Calculated properties

## rhombohedral CaMnTc₂O₆ (R3, no. 146)
DFT-HSE06 results
largest atomic moment: 4.09 μB
magnetisation: 0.10 T
lead of parallel spins over the best other order: -100 meV per magnetic atom